First-principles data

compound  symmetry  case  theory  remark  result
YZnSn2(100)  P4/nmm  film thickness 8.6 Å  optB88-vdW  doubtful: it includes the strain energy of another functional's geometry  surface formation energy 1.03 J/m2
AgSbSe3  C2/m  (100) surface, 13.6 Å film  HSE12s  doubtful: it includes the strain energy of another functional's geometry  surface formation energy 0.31 J/m2
vacancy-ordered double perovskite Cs2TeBr6  -  neutral Cs vacancy, periodic cell with 36 atoms  DFT-r2SCAN  -  average outward displacement of the defect's nearest neighbors 0.041 Å; maximum host-atom displacement Δr_max 0.056 Å
FrMnBr3(10-10)  P6_3/mmc  film thickness 19.8 Å  HSE12s  not the ground state  largest atomic spin magnetic moment 4.709 Bohr magnetons
ZrNbTe4  C2/m  sheet, 1 layer  rev-vdW-DF2  -  work function Φ 4.68 eV
AgGaSe2O8  C2/m  neutral Ag on the Ga site, periodic cell with 48 atoms  r2SCAN+D3(BJ)-ATM  -  calculated width of the largest electronic gap close to E_F 1.385 eV; calculated HOMO-LUMO gap 0.051 eV
Rh3Ga2Al2  R-3m  (0001) surface, 13.5 Å film  HISS+SOC  -  calculated energy band gap 0.00 eV
W3MoMn8  P3m1  neutral W-on-Mn antisite (site 1 of 4), 36-atom cell  DFT-HSE06  -  average DOS within approximately ±0.4 eV of the Fermi level 0.829 states/eV per atom
Ga6PAs5  Pm  Si substituting for Ga (site 3 of 6), 1 in 12  DFT-HSE06  -  calculated width of the largest electronic gap close to E_F 1.044 eV; calculated HOMO-LUMO gap 0.000 eV
NiCu2Sn4(0001)  R-3m  film thickness 8.8 Å  DFT-HSE06  -  calculated energy band gap 0.00 eV
Ba3SiO5  P-43m  Bi replacing Si, 1 in every 4 substituted  DFT-r2SCAN  -  net spin magnetization integrated over the cell 1 Bohr magnetons; largest atomic spin magnetic moment 0.193 Bohr magnetons
Sr2Pd(101)  I4/mcm  film thickness 10.1 Å  TASK  -  average DOS within approximately ±0.2 eV of the Fermi level 0.527 states/eV per atom
La3Al4Si6  P-3m1  neutral La vacancy (12-fold site), 52-atom cell  r2SCAN-L  -  average DOS within approximately ±0.4 eV of the Fermi level 0.325 states/eV per atom
LaRh6Sn4  P-6m2  In substituting for Sn (9-fold site), 1 in 12  DFT-PBEsol  -  substitutional energy 1.00 eV
Zr2Ti3NbN6  Pm  -  OFR2  -  average DOS within approximately ±0.4 eV of the Fermi level 0.400 states/eV per atom
Ti2VSi3(010)  Amm2  film thickness 5.6 Å  TASK  -  work function Φ 4.27 eV
HfNi4Al3  R-3m  -  r2SCAN+SOC  -  average DOS within approximately ±0.4 eV of the Fermi level 0.503 states/eV per atom
Y4AsTe3  Cmmm  P replacing As, 1 in every 4 substituted  DFT-PBEsol  -  average DOS within approximately ±0.4 eV of the Fermi level 0.435 states/eV per atom
MoIr2Rh  Cmcm  Ni replacing Rh, 1 in every 8 substituted  DFT-r2SCAN  -  substitutional energy 0.54 eV
Cu2ZnI4(101)  I-42m  film thickness 15.9 Å  sX-LDA  -  IP 6.69 eV
ScSbO4  I41md  Ge substituting for Sb, 1 in 4  AM05  doubtful: the moment doesn't fit the electron count, so bands are partly filled on this k-mesh  calculated width of the largest electronic gap close to E_F 1.407 eV; calculated HOMO-LUMO gap 0.000 eV
HfMnAu4(101)  P4/mmm  film thickness 9.6 Å  MS-B86bl  -  work function Φ 4.65 eV
V3W5  P4/mmm  -  MACE-MPA-0 (machine-learned potential)  without LO-TO splitting  highest phonon wavenumber at q = 0 (without LO–TO splitting) 293 1/cm
Hg2Mg3STe2Se2  Pm  -  DFT-r2SCAN  -  average distance d_avg from Se to the 4 nearest atoms 2.628 Å; average distance d_avg from Te to the 4 nearest atoms 2.773 Å
ZrNi4In  F-43m  Pd replacing Ni, 1 in every 16 substituted  vdW-DF-C09  doubtful: it includes the strain energy of another functional's geometry  substitutional energy -0.05 eV
SrAg2GeS4  I222  -  DFT-r2SCAN  -  conduction-band effective mass 0.26 m0
Sc12FeAl3  P4/mmm  neutral Fe on the Al site (site 2 of 2), periodic cell with 32 atoms  DFT-r2SCAN  doubtful  average DOS within approximately ±0.4 eV of the Fermi level 1.010 states/eV per atom; spin polarization ratio near the Fermi energy 29.22 %; net spin magnetization integrated over the cell 3.127 Bohr magnetons
YbCuBi(10-10)  P6_3mc  film thickness 15.9 Å  DFT-PBEsol  -  average DOS within approximately ±0.2 eV of the Fermi level 2.861 states/eV per atom
MgHg2S3  Cm  -  PET-MAD-S 1.6 (machine-learned potential)  -  formation energy per atom -0.70 eV/atom
NbAu5  P2/m  -  DFT-PBEsol  -  Debye temperature Θ_D from the average sound velocity 186.4 K
UFe2Si2  I4/mmm  -  DFT (LDA)  -  average DOS within approximately ±0.4 eV of the Fermi level 1.260 states/eV per atom; largest atomic spin magnetic moment 0.000 Bohr magnetons
TiAl3  I4/mmm  Mg replacing Ti (site 1 of 2), dopant: Mg, 12.5%  BLYP  -  average DOS within approximately ±0.4 eV of the Fermi level 0.402 states/eV per atom